First-principles data

| compound | method | remark | result |
|---|---|---|---|
| I41/amd HfSiO4(101) on I-42m Ag2ZnSnS4(103) | r²SCAN+rVV10 with HSE06 band edges | - | band offset VBM(HfSiO4) − VBM(Ag2ZnSnS4) -1.90 eV; band offset CBM(HfSiO4) − CBM(Ag2ZnSnS4) 4.06 eV |
| rhombohedral Ba2NF (0001)/InSe (0001) [P6_3/mmc] | r²SCAN+rVV10 with HSE06 band edges | - | band offset VBM(Ba2NF) − VBM(InSe) 0.905 eV; band offset CBM(Ba2NF) − CBM(InSe) 1.62 eV |
| Cmcm CsCuO(010) on P63/mmc WSe2(0001), fit 2 | r²SCAN+rVV10 with HSE06 band edges | - | band offset VBM(CsCuO) − VBM(WSe2) 0.748 eV; band offset CBM(CsCuO) − CBM(WSe2) 1.52 eV |
| orthorhombic PbZrO3 (001)/zinc-blende AlSb (100) | r²SCAN+rVV10 with HSE06 band edges | - | band offset VBM(PbZrO3) − VBM(AlSb) -2.79 eV; band offset CBM(PbZrO3) − CBM(AlSb) -0.806 eV |
| orthorhombic LaGaO3 (001)/tetragonal CuGaS2 (110) | r²SCAN+rVV10 with HSE06 band edges | - | band offset VBM(LaGaO3) − VBM(CuGaS2) -2.66 eV; band offset CBM(LaGaO3) − CBM(CuGaS2) 0.657 eV |
| F-43m InSb(110) on Pnma PrScO3(100) | r²SCAN+rVV10 with HSE06 band edges | 4f levels left out | band offset VBM(InSb) − VBM(PrScO3) 3.37 eV; band offset CBM(InSb) − CBM(PrScO3) -2.61 eV |
| orthorhombic PtF4 (110)/hexagonal MoS2 (0001), coincidence cell 2 | r²SCAN+rVV10 with HSE06 band edges | - | band offset VBM(PtF4) − VBM(MoS2) -1.72 eV; band offset CBM(PtF4) − CBM(MoS2) 0.137 eV |
| orthorhombic SrH2 (100)/kesterite Cu2ZnSnS4 (001) | r²SCAN+rVV10 with HSE06 band edges | - | band offset VBM(SrH2) − VBM(Cu2ZnSnS4) -1.14 eV; band offset CBM(SrH2) − CBM(Cu2ZnSnS4) 1.74 eV |
| P-3m1 Nd2O2Se(01-11) on Fd-3m Si(110), fit 3 | r²SCAN+rVV10 with HSE06 band edges | 4f levels left out | band offset VBM(Nd2O2Se) − VBM(Si) -1.21 eV; band offset CBM(Nd2O2Se) − CBM(Si) 0.655 eV |
| R3m MoS2(0001) on Fd-3m Si(110), fit 4 | r²SCAN+rVV10 with HSE06 band edges | - | band offset VBM(MoS2) − VBM(Si) 0.0103 eV; band offset CBM(MoS2) − CBM(Si) 0.305 eV |
| orthorhombic PdF4 (100)/tetragonal SnO2 (101), coincidence cell 2 | r²SCAN+rVV10 with HSE06 band edges | - | band offset VBM(PdF4) − VBM(SnO2) -0.294 eV; band offset CBM(PdF4) − CBM(SnO2) -0.191 eV |
| trigonal SrZn2As2 (0001)/trigonal Ge2As2Te5 (0001) | r²SCAN+rVV10 with HSE06 band edges | - | band offset VBM(SrZn2As2) − VBM(Ge2As2Te5) 0.338 eV; band offset CBM(SrZn2As2) − CBM(Ge2As2Te5) 0.973 eV |
| P-421m BaSe3(100) on P-3m1 MgI2(0001), fit 2 | r²SCAN+rVV10 with HSE06 band edges | - | band offset VBM(BaSe3) − VBM(MgI2) 0.931 eV; band offset CBM(BaSe3) − CBM(MgI2) -1.35 eV |
| R-3m RbTmS2(10-11) on P42/mnm SnO2(100) | r²SCAN+rVV10 with HSE06 band edges | 4f levels left out | band offset VBM(RbTmS2) − VBM(SnO2) 2.31 eV; band offset CBM(RbTmS2) − CBM(SnO2) 2.64 eV |
| cubic CaO (100)/tetragonal PtS (001), coincidence cell 2 | r²SCAN+rVV10 with HSE06 band edges | - | band offset VBM(CaO) − VBM(PtS) -0.0451 eV; band offset CBM(CaO) − CBM(PtS) 3.70 eV |
| P63/mmc AgAlO2(10-10) on F-43m GaAs(110) | r²SCAN+rVV10 with HSE06 band edges | - | band offset VBM(AgAlO2) − VBM(GaAs) -2.13 eV; band offset CBM(AgAlO2) − CBM(GaAs) -0.562 eV |
| Fm-3m LiCl(100) on Fm-3m MgS(100) | r²SCAN+rVV10 with HSE06 band edges | - | band offset VBM(LiCl) − VBM(MgS) -2.49 eV; band offset CBM(LiCl) − CBM(MgS) 1.57 eV |
| trigonal MgBr2 (0001)/monoclinic LaNbO4 (110), coincidence cell 3 | r²SCAN+rVV10 with HSE06 band edges | - | band offset VBM(MgBr2) − VBM(LaNbO4) -1.85 eV; band offset CBM(MgBr2) − CBM(LaNbO4) -1.66 eV |
| hexagonal CdS (10-10)/tetragonal Ba2SnO4 (001) | r²SCAN+rVV10 with HSE06 band edges | - | band offset VBM(CdS) − VBM(Ba2SnO4) 0.743 eV; band offset CBM(CdS) − CBM(Ba2SnO4) -1.49 eV |
| orthorhombic AlInN2 (010) [wurtzite (10-10)]/rhombohedral Al2O3 (01-12) | r²SCAN+rVV10 with HSE06 band edges | - | band offset VBM(AlInN2) − VBM(Al2O3) 2.04 eV; band offset CBM(AlInN2) − CBM(Al2O3) -3.64 eV |
| PbFCl-type LaSF (001)/cubic PbS (100) | r²SCAN+rVV10 with HSE06 band edges | - | band offset VBM(LaSF) − VBM(PbS) -1.58 eV; band offset CBM(LaSF) − CBM(PbS) 0.335 eV |
| F-43m CdTe(110) on R-3m Ba3As2O8(01-12) | r²SCAN+rVV10 with HSE06 band edges | - | band offset VBM(CdTe) − VBM(Ba3As2O8) 2.62 eV; band offset CBM(CdTe) − CBM(Ba3As2O8) -2.36 eV |
| cubic ZnGa2O4 (110)/orthorhombic ScAlN2 (010) [wurtzite (10-10)] | r²SCAN+rVV10 with HSE06 band edges | - | band offset VBM(ZnGa2O4) − VBM(ScAlN2) -1.81 eV; band offset CBM(ZnGa2O4) − CBM(ScAlN2) -1.60 eV |
| cuprite Cu2O (110)/tetragonal CuInSe2 (110) | r²SCAN+rVV10 with HSE06 band edges | - | band offset VBM(Cu2O) − VBM(CuInSe2) -0.255 eV; band offset CBM(Cu2O) − CBM(CuInSe2) 0.955 eV |